First-principles data

Crystal; Symmetry; Case; Method; Result
Pb4S2SeTe; R3m; neutral point defect S(Se), 32-atom supercell at -2% (0001) epitaxial strain; DFT (PBE); "mean outward displacement of first-shell atoms from the defect site -0.056 Å; maximum change in position of a host atom 0.084 Å"
MnSbS2Br; C2/m; (010) surface, 5.7 Å film; PET-OMat-S (machine-learned potential); surface energy per unit area 0.5 J/m2